Calculations on CuIr in Pm-3m with PBEsol yield a net magnetization of 0.3 μB per atom.

Calculations on Hf$_{2}$N$_{2}$Se in P6$_{3}$/mmc (under biaxial strain of -1.6% in the (0001) plane) with r2SCAN yield an electron effective mass of 0.41 m_0.

With PET-OMat-S (machine-learned potential), we obtain for Zn$_{4}$Ru$_{2}$Lu$_{3}$ in C2/m (remark: without LO-TO splitting) a highest optical phonon frequency at Γ of 195 cm⁻¹.

With HSE06+D3, we obtain for CB$_{4}$Cl$_{6}$O in R3m (1 GPa) a computed E$_{g}$^dir of 5.409 eV.

Calculations on Pt$_{2}$PbS$_{3}$Se$_{3}$ in Cm with SOGGA yield a density of states within about 0.2 eV of the Fermi energy of 0.113 states/eV per atom.

Calculations on Pt$_{2}$ZrSe$_{6}$ in C2/m (under biaxial strain of -2.4% in the (001) plane) with rev-vdW-DF2 yield a hole effective mass (harmonic mean over directions) of 0.441 m_0, a total energy per atom referenced to zero strain of 6.395 meV per atom and a mean in-plane normal stress in the tension-positive convention of -1.913 GPa.

With HSE06, we obtain for CdS in P3m1 (lattice parameters set to HgS values) an electron effective mass of 0.17 m_0. When unstrained CdS (P63mc) is measured, the electron mass is 0.2 m_e (300 K).

With BEEF-vdW, we obtain for V2TeSe6 in P-31m (on the lattice of Sn2TeSe6) a density of states within about 0.2 eV of the Fermi energy of 1.111 states/eV per atom, a spin polarization ratio near the Fermi energy of 92.25 % and a largest on-site spin moment of 1.476 Bohr magnetons.